Computed values

tetragonal Cu4 Ge1 La2 Sb3 (P-4m2) by revTPSS (remark: doubtful) -> DOS within ~0.2 eV of EF 0.241 states/eV per atom
LiLa2RuO6 (P21/c), +2% uniaxial strain along [100], other dimensions held by PBEsol -> net magnetic moment μ 0.30 μB/atom
orthorhombic H1 S1 Sc1 Se1 (Cmc21), under biaxial strain of +1% in the (010) plane by LDA -> theoretical minimum direct energy gap 1.334 eV
FeRhCu2 (P4/mmm) by PET-OMat-S (machine-learned potential) -> polycrystalline shear modulus in the Voigt-Reuss-Hill approximation 59.78 GPa, E_Hill 158.8 GPa, second-order elastic constant C11 193.9 GPa, second-order elastic constant C12 144.3 GPa, second-order elastic constant C13 126.7 GPa, second-order elastic constant C33 200.8 GPa
orthorhombic Cd1 Fe5 (Cmmm), in the Fe5Zn lattice by HISS (remark: doubtful: it relaxed to a cell whose proportions differ from the given one's by over 8%) -> net magnetic moment μ 2.50 μB/atom
NaOsOBr4 (C2/m) by r²SCAN+D3(BJ) -> ⟨d⟩ from the Na site to its 8 NNs 3.127 Å
hexagonal C1 Ga2 Mo2 (P63/mmc), under uniaxial strain of +1.6% in the [0001] direction, other dimensions fixed by LDA -> DOS within ~0.2 eV of EF 0.418 states/eV per atom
tetragonal Au1 Bi2 Cu1 O2 Se2 (P-4m2) by LAK (remark: doubtful) -> directional harmonic mean hole mass ⟨1/mh*⟩⁻¹ 0.570 m₀